Simulation summary

[HISS] hexagonal GaN, Moᵢ, M_tot = 3 μ_B at q = +3, M_tot = 2 μ_B at q = +2 (remark: such barriers missed their lab check, and real ones can be far lower): Marcus capture barrier (electron capture at charge +3) = 0.57 eV, classical capture barrier from the configuration-coordinate curves (hole capture at charge +2) = 0.55 eV, Marcus capture barrier (hole capture at charge +2) = 0.47 eV
[HSE06] beta-Si₃N₄ (space group P6₃/m), Feᵢ, total magnetization (μB): 3 for q = -1, 2 for q = -2, metastable minimum for q = -1 (remark: the carrier changes its orbital on the way; such barriers missed their lab check, and real ones can be far lower): Marcus capture barrier (electron capture at charge -1) = 0.00 eV, Marcus capture barrier (hole capture at charge -2) = 1.95 eV
[HSE06] diamond cubic Si (space group Fd-3m), Pt on Si's site next to interstitial H, net spin 0 μB at charge +1 and 1 μB at charge 0 (remark: other motions may carry the capture; such barriers missed their lab check, and real ones can be far lower): Marcus capture barrier (hole capture at charge 0) = 0.04 eV
[r²SCAN] monoclinic HfO2 (space group P21/c), Pd on Hf's site, net spin 1 μB at charge -1 and 0 μB at charge -2, in a metastable form at charge -1 (remark: a lower electronic state was found; the carrier changes its orbital on the way; such barriers missed their lab check, and real ones can be far lower): Marcus capture barrier (electron capture at charge -1) = 0.65 eV